ωB97M-V/SMD//B3LYP-D4 gives the INT2 structure on the aqueous-phase pathway for Ge–O scission of Ge(OH)3-OGe(OH)3 (a molecular model of GeO2) by the HF2⁻ anion (6 further explicit waters, etchant at 1 mol/L, associative path; at this point: adduct) a Wiberg bond order (WBO) of the germanium–oxygen bond to the leaving group of 0.39, an IAO-derived charge of the germanium center of 1.77 e, an intrinsic atomic orbital (IAO) charge of the departing oxygen of -0.81 e and a WBI(Ge–F, new bond) of 0.51.